Simulation summary

Q: What does r2SCAN+rVV10 shifted to the HSE06 gap give for IrSe2 in P-1?
A: The calculated absorption onset energy minus bandgap is 0.28 eV and the ideal solar cell efficiency for a 0.5 μm thick absorber with direct absorption only is 20.9 %.

Task: estimate the r2SCAN result for monoclinic Ir1 Ni1 S4 in P2_1/c, No. 14.
Answer: size of the Ir NMR quadrupolar coupling C_Q 123 MHz and highest pure quadrupole resonance frequency of iridium 70.6 MHz

Task: estimate the r2SCAN+SOC result for hexagonal Cr1 Ru3 Sc2 in P6_3/mmc, No. 194.
Answer: Sc orbital moment for magnetization along the c axis -0.005 Bohr magnetons, Cr orbital moment for magnetization along the c axis -0.021 Bohr magnetons, Sc orbital moment for magnetization along the a axis -0.005 Bohr magnetons and Cr orbital moment for magnetization along the a axis -0.002 Bohr magnetons

Q: What does r2SCAN give for monoclinic Ir1 Pd2 Te4 in C2/m, No. 12?
A: The zz component of the Ir electric-field-gradient tensor in its principal axis system is -3.39 ×10²¹ V/m² and the EFG asymmetry parameter η at the Ir site is 0.61.

Task: estimate the r2SCAN result for tetragonal Pr3 Si2 in P4/mbm, No. 127.
Answer: zz component of the Si electric-field-gradient tensor in its principal axis system 2.33 ×10²¹ V/m² and EFG asymmetry parameter η at the Si site 0.40

Q: What does r2SCAN+SOC give for trigonal Bi1 Cr1 O6 Te1 in P-31c, No. 163?
A: The Cr orbital moment for magnetization along [−0.02 0 1] is -0.031 Bohr magnetons.

Task: estimate the r2SCAN result for the 193Ir Mössbauer spectrum of Ti6IrP2 in P-62m.
Answer: Ir quadrupole splitting 6.98 mm/s, zz component of the Ir electric-field-gradient tensor in its principal axis system 45.2 ×10²¹ V/m² and EFG asymmetry parameter η at the Ir site 0.01

Task: estimate the r2SCAN result for tetragonal Ce1 O1 S2 Sn1 in P4/nmm, No. 129.
Answer: interband imaginary permittivity ε″ at 0.5 eV 19, interband imaginary permittivity ε″ at 0.75 eV 3.8, interband imaginary permittivity ε″ at 1 eV 1.7, interband imaginary permittivity ε″ at 1.25 eV 1.8, interband imaginary permittivity ε″ at 1.5 eV 1.9 and interband imaginary permittivity ε″ at 2 eV 2.6

Q: What does r2SCAN+rVV10 give for rhombohedral Au1 Rb3 S2 in R-3c, No. 167?
A: The zz component of the Au electric-field-gradient tensor in its principal axis system is -60.8 ×10²¹ V/m² and the EFG asymmetry parameter η at the Au site is 0.00.

Q: What does r2SCAN give for rhombohedral Cl18 In1 Ta6 in R-3, No. 148?
A: The net magnetization is 0.00 μB/atom.

Task: estimate the r2SCAN result for trigonal Bi1 F6 K1 Li1 in P-31c, No. 163.
Answer: formation energy -2.61 eV per atom

Q: What does r2SCAN give for Co2Ni5Ir2 in P-1?
A: The EFG asymmetry parameter η at the Co site is 0.43, the zz component of the Ir electric-field-gradient tensor in its principal axis system is 1.71 ×10²¹ V/m² and the EFG asymmetry parameter η at the Ir site is 0.32.